Simulation summary

[ωB97M-V//ωB97X-D3(BJ)] the gas-phase dissociative ionization e⁻ + RuH2Cl → RuHCl + H⁺ + 2 e⁻ (remark: not checked against measurements; a species has a lower, rearranged form; a ground state's spin is unsure): reaction threshold energy from thermochemistry at 0 K = 16.02 eV